First-principles data

| Formula | Space group | System | Functional | Remark | Result |
|---|---|---|---|---|---|
| wurtzite AlN | P63mc | Cl on N's site, charge +2, atom: N with 5 Al at 1.93 to 2.28 Å, 4.7 Å from the defect | PBEsol ΔSCF on r²SCAN geometries | such values missed their lab check | core-level N 1s binding-energy shift (relative to the perfect crystal) 1.27 eV |
| Si3N4 on the polar faces of Al0.25Ga0.75N | - | N atom (bonded to 1 Si at 1.94 Å and 3 Ga at 1.97 to 2.13 Å; 1.9 Å from the defect's centre; 0.6 Å into the Al0.25Ga0.75N from the interface at the N face (000-1) of Al0.25Ga0.75N) at a Si dangling bond (backed by three N) (charge +1; 0.6 Å into the amorphous Si3N4 from the interface at the N face (000-1) of Al0.25Ga0.75N) in a stack | r²SCAN ΔSCF on HSE06 geometries | atoms' shifts narrowly missed their lab check; one small model of the interface | core-level N 1s binding-energy shift (relative to the same atom without the defect) 1.75 eV |
| amorphous Si$_{3}$N$_{4}$ with areal densities of 4.3 × 10¹⁴ NH$_{2}$/cm² and 4.3 × 10¹⁴ NH/cm² | - | N atom (bonded to 2 C and Zr, and to Si of the surface) of intact adsorbed Zr(NMe2)4, surface coverage 0.86 nm⁻² | HSE06 ΔSCF on r²SCAN+rVV10 geometries | not checked against measurements; one small patch, and a learned potential made the glass; the surface is metastable, as it has a lower form; partly dissociated, with a bond stretched by over 18%; a bond of the surface opens | core-level N 1s binding-energy shift (relative to N bonded to 2 C and Zr in gaseous Zr(NMe2)4) 0.68 eV |
| Al$_{2}$O$_{3}$ on (0001)-oriented Al$_{0.25}$Ga$_{0.75}$N | - | N atom (bonded to 2 Al at 1.88 to 1.90 Å and 2 Ga at 1.95 to 1.98 Å; 1.0 Å into the Al0.25Ga0.75N from the interface at the N face (000-1) of Al0.25Ga0.75N) in a stack | PBEsol ΔSCF on HSE06 geometries | atoms' shifts narrowly missed their lab check; one small model of the interface; the glass has partly ordered | core-level N 1s binding-energy shift (relative to the mean line inside the Al0.25Ga0.75N) -0.11 eV; initial-state part of the N 1s shift (relative to the mean line inside the Al0.25Ga0.75N) -0.34 eV; final-state (screening) part of the N 1s shift (relative to the mean line inside the Al0.25Ga0.75N) 0.23 eV |
| a-Al$_{2}$O$_{3}$ (7.2 OH/nm²) | - | N atom (bonded to H and 2 C, and to Al of the surface) of intact adsorbed HNEtMe, surface coverage 0.90 nm⁻² | PBEsol ΔSCF on r²SCAN+rVV10 geometries | not checked against measurements; one small patch, and a learned potential made the glass; the surface is metastable, as it has a lower form | core-level N 1s binding-energy shift (relative to N bonded to H and 2 C in gaseous HNEtMe) 0.88 eV |
| OH-terminated m-HfO$_{2}$(001) (7.6 bridging OH nm⁻²) | - | N atom (in C6H17HfN2O; bonded to 2 C and Hf; one of 2 alike) of the adsorbed product of the step O-Hf(NEtMe)3* + H2O → O-Hf(NEtMe)2(OH)* + HNEtMe (earlier: Hf(NEtMe)4 binds at O-H and loses NEtMe as HNEtMe), surface coverage 0.95 nm⁻² | HSE06 ΔSCF on r²SCAN+rVV10 geometries | not checked against measurements; the product may have lower forms | core-level N 1s binding-energy shift (relative to N bonded to 2 C and Hf in gaseous Hf(NEtMe)4) -0.50 eV |
| O-covered Ir(111) (0.25 ML, fcc sites, 2×2) | - | N atom (bonded to 2 C and Sn; one of 2 alike) of intact adsorbed Sn(NMe2)4, surface coverage 0.98 nm⁻² | PBEsol ΔSCF on r²SCAN+rVV10 geometries | not checked against measurements; partly dissociated, with a bond stretched by over 18% | core-level N 1s binding-energy shift (relative to N bonded to 2 C and Sn in gaseous Sn(NMe2)4, after adding the adsorbate-free surface's work function) -0.30 eV |
| bare Rh(111) | - | N atom (in C8H24N4Ta; bonded to 2 C and Ta; N-C 1.44 Å, N-Ta 2.06 Å) of reacted Ta(NMe2)5 (split into C8H24N4Ta (on Rh) and C2H6N (on Rh)), coverage 1.01 per nm² | PBEsol ΔSCF on r²SCAN+rVV10 geometries | not checked against measurements; other products may be lower; the hole is probably overscreened in this small cell; a charge-transfer final state, so the main line may lie higher | core-level N 1s binding-energy shift (relative to N bonded to 2 C and Ta in gaseous Ta(NMe2)5, the mean over its unlike such atoms, after adding the adsorbate-free surface's work function) 0.34 eV |
| α-cristobalite SiO2(101) with 4.9 single silanols per nm² | - | N atom (in C6H19GaN3; bonded to H, 2 C and Ga; donating an H bond to O) of reacted Ga(NMe2)3 (turned into C6H19GaN3 (with H from the slab, on O)), coverage 0.61 per nm² | PBEsol ΔSCF on r²SCAN+rVV10 geometries | not checked against measurements; other products may be lower | core-level N 1s binding-energy shift (relative to N bonded to 2 C and Ga in gaseous Ga(NMe2)3) 2.70 eV |
| uncovered (110) face of molybdenum | - | N atom (in C6H6N; bonded to H and C, and to 2 Mo of the surface) of the adsorbed product of the step aniline → NHPh* + H* (aniline dissociates at a bond to H), surface coverage 0.89 nm⁻² | RPBE ΔSCF on r²SCAN+rVV10 geometries | not checked against measurements; the product may have lower forms | core-level N 1s binding-energy shift (relative to N bonded to 2 H and C in gaseous aniline, after adding the adsorbate-free surface's work function) -2.26 eV |
| Si$_{3}$N$_{4}$/GaN (polar faces) | - | N atom (bonded to 2 Si at 1.69 Å with an angle of 133°; 1.6 Å into the amorphous Si3N4 from the interface at the N face (000-1) of GaN) in a stack | PBEsol ΔSCF on HSE06 geometries | atoms' shifts narrowly missed their lab check; one small model of the interface; includes this model's interface dipole | core-level N 1s binding-energy shift (relative to the mean line inside the GaN) -1.08 eV; initial-state part of the N 1s shift (relative to the mean line inside the GaN) -1.55 eV; final-state (screening) part of the N 1s shift (relative to the mean line inside the GaN) 0.47 eV |
| N$_{2}$OSi$_{2}$ | #36 | Vac$_{\mathrm{N}}$-B$_{\mathrm{Si}}$, charge 0, atom: N with 1 B at 1.46 Å and 2 Si at 1.74 Å, 1.5 Å from the defect | r²SCAN ΔSCF | such values missed their lab check | core-level N 1s binding-energy shift (relative to the perfect crystal) 0.26 eV; initial-state part of the N 1s shift (relative to the perfect crystal) 0.33 eV; final-state (screening) part of the N 1s shift (relative to the perfect crystal) -0.07 eV |
| rutile GeO$_{2}$ | #136 | N$_{\mathrm{O}}$-F$_{\mathrm{O}}$, charge 0, atom: N with 3 Ge at 1.81 to 1.85 Å, part of the defect | HSE06 ΔSCF on r²SCAN geometries | such values missed their lab check | core-level N 1s binding-energy shift (relative to N on O's site at charge -1) 0.79 eV |
| bare NiSi (010) substrate (Pnma axes, b < a, c) | - | N atom (bonded to 2 C and Si, and to Si of the surface) of intact adsorbed SiMe3(NMe2), surface coverage 0.89 nm⁻² | PBEsol ΔSCF on r²SCAN+rVV10 geometries | not checked against measurements; the thin slab distorts; the surface is metastable, as it has a lower form | core-level N 1s binding-energy shift (relative to N bonded to 2 C and Si in gaseous SiMe3(NMe2), after adding the adsorbate-free surface's work function) 1.22 eV |
| pristine RuAl(110) | - | N atom (bonded to 2 C and Ta, and to Ru of the surface; one of 2 alike) of intact adsorbed Ta(NMe2)5, surface coverage 1.00 nm⁻² | RPBE ΔSCF on r²SCAN+rVV10 geometries | not checked against measurements; at best metastable, as a reacted form is lower | core-level N 1s binding-energy shift (relative to N bonded to 2 C and Ta in gaseous Ta(NMe2)5, 1.44, 1.45 and 2.03 Å from its heavy neighbours, after adding the adsorbate-free surface's work function) 0.43 eV |
| pristine TiN(100) | - | N atom (bonded to 2 C and Hf, and to Ti of the surface; N-C 1.46 to 1.47 Å, N-Hf 2.29 Å, N-surface Ti 2.28 Å; one of 2 alike) of intact adsorbed HfCp(NMe2)3, surface coverage 0.86 nm⁻² | PBEsol ΔSCF on r²SCAN+rVV10 geometries | not checked against measurements; the hole is probably overscreened in this small cell | core-level N 1s binding-energy shift (relative to N bonded to 2 C and Hf in gaseous HfCp(NMe2)3, after adding the adsorbate-free surface's work function) -1.05 eV |
| chlorine-passivated Si(100)-2×1 surface with a single Cl on every dimer atom | - | N atom (bonded to 2 C, and to Si of the surface) of intact adsorbed imidazole, surface coverage 0.85 nm⁻² | r²SCAN ΔSCF on r²SCAN+rVV10 geometries | not checked against measurements; a bond of the surface opens | core-level N 1s binding-energy shift (relative to N bonded to 2 C in gaseous imidazole) 1.98 eV; initial-state part of the N 1s shift (relative to N bonded to 2 C in gaseous imidazole) 4.17 eV; final-state (screening) part of the N 1s shift (relative to N bonded to 2 C in gaseous imidazole) -2.19 eV |
| (11-20) 4H-SiC with a nitrided SiO$_{2}$ dielectric | - | N atom (bonded to 3 Si at 1.76 to 1.79 Å; 1.8 Å from the defect's centre; 0.9 Å into the 4H-SiC from the interface) at a Si dangling bond (backed by two C and one N) (charge 0; spin moment 1 μB; 0.7 Å into the 4H-SiC from the interface) in a stack | PBEsol ΔSCF on HSE06 geometries | atoms' shifts narrowly missed their lab check; one small model of the interface; the mean of any spin-split line | core-level N 1s binding-energy shift (relative to the same atom without the defect) -0.02 eV |
| wurtzite GaN | P63mc | As on Ga's site, charge +2, atom: N with 1 As at 1.83 Å and 3 Ga at 2.04 to 2.05 Å, 1.8 Å from the defect | HSE06 ΔSCF on r²SCAN geometries | such values missed their lab check | core-level N 1s binding-energy shift (relative to the perfect crystal) 1.91 eV |
| bare C54-phase TiSi$_{2}$(001) | - | N atom (bonded to 2 C and Si, and to Ti of the surface; one of 2 alike) of intact adsorbed SiH2(NEt2)2, surface coverage 0.64 nm⁻² | RPBE ΔSCF on r²SCAN+rVV10 geometries | not checked against measurements; the thin slab distorts; the surface is metastable, as it has a lower form; partly dissociated, with a bond stretched by over 18% | core-level N 1s binding-energy shift (relative to N bonded to 2 C and Si in gaseous SiH2(NEt2)2, after adding the adsorbate-free surface's work function) -1.58 eV |
| TiN(111)/orthorhombic Hf$_{0.5}$Zr$_{0.5}$O$_{2}$/TiN(111) stack with 5.6 additional O atoms per nm² | - | N atom (bonded to 5 Ti at 2.00 to 2.15 Å; 2.1 Å from the defect's centre; 1.1 Å into the electrode from the electrode's outer plane that the polarization points towards) (the lower in binding energy of 2 such) at a Ti vacancy (in the electrode's outer plane that the polarization points towards) in a stack | r²SCAN ΔSCF | atoms' shifts narrowly missed their lab check; one small model of the interface; the oxide has a head-to-head domain wall | core-level N 1s binding-energy shift (relative to the same atom without the defect) -0.68 eV |
| Si-terminated bare CoSi$_{2}$(111) surface (outermost trilayer Si-Co-Si) | - | N atom (bonded to 2 C and Ti) of intact adsorbed Ti(NMe2)4, surface coverage 0.91 nm⁻² | PBEsol ΔSCF on r²SCAN+rVV10 geometries | not checked against measurements; the hole is probably overscreened in this small cell | core-level N 1s binding-energy shift (relative to N bonded to 2 C and Ti in gaseous Ti(NMe2)4, after adding the adsorbate-free surface's work function) 0.43 eV |
| 4H-CSi | #186 | N$_{\mathrm{i}}$-P$_{\mathrm{Si}}$, 4H polytype, charge 0, on the Si site with 4 C at 1.89 to 1.90 Å, atom: N with 1 C at 1.42 Å, 1 P at 1.57 Å and 1 Si at 1.98 Å, part of the defect | HSE06 ΔSCF on r²SCAN geometries | such values missed their lab check | core-level N 1s binding-energy shift (relative to N on C's site at charge +1) -1.93 eV |
| Si$_{3}$N$_{4}$ film on the Si(001) substrate | - | N atom (bonded to 1 H at 1.02 Å and 3 Si at 1.79 to 1.88 Å; bonded to the added H; 2.0 Å into the amorphous Si3N4 from the interface) at interstitial H (charge +1; 1.5 Å into the amorphous Si3N4 from the interface) in a stack | HSE06 ΔSCF | atoms' shifts narrowly missed their lab check; one small model of the interface | core-level N 1s binding-energy shift (relative to the same atom without the defect) 2.86 eV |
| uncovered (0001) face of ruthenium | - | N atom (in C4H10NSi; bonded to 2 C and Si, and to Ru of the surface) of reacted SiH3(NEt2) (split into C4H10NSi (on Ru) and 3 × H (on Ru)), surface coverage 0.99 nm⁻² | PBEsol ΔSCF on r²SCAN+rVV10 geometries | not checked against measurements; other products may be lower | core-level N 1s binding-energy shift (relative to N bonded to 2 C and Si in gaseous SiH3(NEt2), after adding the adsorbate-free surface's work function) -0.25 eV |
| hexagonal La$_{2}$O$_{3}$ | #164 | Vac$_{\mathrm{O}}$-N$_{\mathrm{O}}$, charge -1, on the O site with 6 La at 2.73 Å and the O site with 4 La at 2.37 to 2.45 Å, atom: N with 4 La at 2.33 to 2.39 Å and 3 O at 2.97 Å, part of the defect | PBEsol ΔSCF on r²SCAN geometries | such values missed their lab check | core-level N 1s binding-energy shift (relative to N on O's site at charge -1) -0.04 eV |
| rutile SnO2 | P42/mnm | N on O's site next to Ta on Sn's site, charge 0, atom: N with 1 Ta at 1.89 Å and 2 Sn at 2.06 to 2.09 Å, part of the defect | PBEsol ΔSCF on r²SCAN geometries | such values missed their lab check | core-level N 1s binding-energy shift (relative to N on O's site at charge -1) 0.84 eV |
| zinc-blende BN | - | H$_{\mathrm{i}}$ defect, charge -1, atom: N with 4 B at 1.51 to 1.98 Å, 3.2 Å from the defect | r²SCAN ΔSCF | such values missed their lab check | core-level N 1s binding-energy shift (relative to the perfect crystal) -2.07 eV; initial-state part of the N 1s shift (relative to the perfect crystal) -1.94 eV; final-state (screening) part of the N 1s shift (relative to the perfect crystal) -0.13 eV |
| clean cubic TaN(100) in a distorted geometry | - | N atom (in N2; bonded to N) of reacted N2O (split into N2 (on Ta) and O (on Ta)), surface coverage 0.65 nm⁻² | r²SCAN ΔSCF on r²SCAN+rVV10 geometries | not checked against measurements; the thin slab distorts; the surface is metastable, as it has a lower form; the slab is probably too thin, so it may be 0.4 eV off; other products may be lower | core-level N 1s binding-energy shift (relative to N bonded to N and O in gaseous N2O, after adding the adsorbate-free surface's work function) -10.13 eV; initial-state part of the N 1s shift (relative to N bonded to N and O in gaseous N2O, after adding the adsorbate-free surface's work function) -3.89 eV; final-state (screening) part of the N 1s shift (relative to N bonded to N and O in gaseous N2O, after adding the adsorbate-free surface's work function) -6.24 eV |